Task: estimate the r2SCAN on HSE06 geometries result for the (N_O + F_O) complex in monoclinic O₂Zr (space group P2₁/c, monoclinic) (charge -1, spin 1/2, on the O site with 4 Zr at a mean 2.21 Å and the O site with 3 Zr at a mean 2.09 Å, about C1 symmetry, nucleus: Zr with 6 O at 2.10 to 2.30 Å and 1 F at 2.18 Å, with the most spin) (remark: hardly checked against measurements for such a metal; much of the isotropic part may be the PAW potential's error; the isotropic part is numerically unsure by about 3 MHz; the orbital term is left out, and may be large; the isotropic part lacks core polarization; in a test radical the isotropic part was over 25% off the all-electron value).
Answer: ⁹¹Zr isotropic hyperfine coupling constant 43.1 MHz